Within evGW@r²SCAN, Cs2PdS2 [Immm] is found to have a theoretical widest gap near the Fermi level of 2.826 eV and a theoretical gap between filled and empty levels of 2.826 eV. Within HSE06, LaB3O6 [C2/c] is found to have a theoretical widest gap near the Fermi level of 7.339 eV and a theoretical gap between filled and empty levels of 7.339 eV.